DFT results

formula & space group & system & functional & result \\
\hline
LiTiPdIn & F-43m, No. 216 & - & SevenNet-l3i5 (machine-learned potential) & lowest zone-center optical phonon frequency (negative if imaginary) 153.2 cm-1 \\
Rb2CaZnF6 & Fm-3m & on the lattice of Rb2CaCdF6 & r2SCAN+D3(BJ) & lowest zone-center optical phonon frequency (negative if imaginary) 67.13 cm-1; mean electronic dielectric constant ε∞ 2.147; n_avg (long-wavelength limit, mean over directions) 1.465; ne − no 0.000 \\